Computed values

r2SCAN run on Y2ScZrO5N (P21) finished: enthalpy of formation = -3.44 eV per atom
PET-MAD run on LiSi3N4 (Cmc21), temperature: 1600 finished: difference between the highest and lowest coefficients of linear thermal expansion along the lattice axes over 300–1600 K, from molecular dynamics with a universal machine-learning interatomic potential = 7.7 ppm/K
r2SCAN run on Mg6SbAs3 (Ia-3), (110) facet finished: γ_surf = 0.67 J/m^2
r2SCAN run on Cd2Cr4TeS7 (R3m) finished: mean atomic volume = 20.4 Å3/atom
r2SCAN run on Ag3Fe3Al2O3F12 (R32) finished: net magnetization = 0.00 μB per atom
r2SCAN run on FeIr2Be (Fm-3m), (110) surface finished: WF = 5.01 eV
r2SCAN run on Ti3C (R-3) finished: net magnetization = 0.00 μB per atom
r2SCAN run on Sc2MnNi2Ga (P-3m1) finished: enthalpy of formation = -0.47 eV per atom
HSE06 run on Li5InO4 (Pmmn) finished: calculated E_g (direct) = 4.32 eV
r2SCAN run on MoRh2Cu (Cmcm) finished: enthalpy of formation = -0.10 eV per atom
r2SCAN run on Ba2PtHfO6 (P63/mmc) finished: mean atomic volume = 14.3 Å3/atom
r2SCAN+rVV10 run on SbS2 (C2/m), spin polarization neglected finished: mean atomic volume = 25.2 Å3/atom